Computed values

reaction Cu(P(CH3)3)(Cp)* → Cu(Cp)* + P(CH3)3* on Al-terminated θ-CuAl2(001); rev-vdW-DF2 (remark: this method puts whole depositions too far uphill); reaction energy with each species adsorbed separately: -0.46 eV
CH$_2$CCH* dissociation to CH$_2$CC* + H* at the (111) surface of copper; optB88-vdW//rev-vdW-DF2 (remark: not checked against measurements); reaction energy with each species adsorbed separately: 0.39 eV